Simulation summary

[r2SCAN] La4MgRu (F-43m): L* = 83, CIELAB a* = 1, CIELAB b* = 4, C* = 4
[r2SCAN] tetragonal Sr₂NiIr₃Ga₄ (P-4m2, tetragonal): L* = 81, CIELAB a* = 2, CIELAB b* = 3, C* = 3
[r2SCAN] tetragonal Y₄ScPd₅ (P4/mmm, tetragonal): L* = 75, CIELAB a* = 6, CIELAB b* = 19, C* = 20
[r2SCAN] Ti5O (C2/c): L* = 80, CIELAB a* = -1, CIELAB b* = 2, C* = 2
[r2SCAN] Sc2MgRh2 (Immm): L* = 76, CIELAB a* = 1, CIELAB b* = 1, C* = 2
[r2SCAN] orthorhombic Sc₆MgIn₅ (Immm, orthorhombic): L* = 79, CIELAB a* = 1, CIELAB b* = 3, C* = 4
[r2SCAN] orthorhombic Ba₆Au₅Bi (Immm, orthorhombic): L* = 72, CIELAB a* = -2, CIELAB b* = 15, C* = 15